First-principles data

When ZrSiO4 (C2) is calculated with PBE, the mean electron effective mass is 0.67 m_e.
When ordered Hf<sub>0.25</sub>Ti<sub>0.25</sub>Zr<sub>0.5</sub>O<sub>2</sub> (P-42m) (uniaxially strained by -1.5% along [001]) is calculated with PBEsol (remark: doubtful), the mean electron effective mass is 1.95 m_e.
When In3GaAsSb3 (Cm) is calculated with mBJ, the mean electron effective mass is 0.03 m_e.
When AsAl<sub>2</sub>BN<sub>4</sub> (Pm) (biaxially strained by -0.75% in the (001) plane) is calculated with PBE, the mean electron effective mass is 0.98 m_e.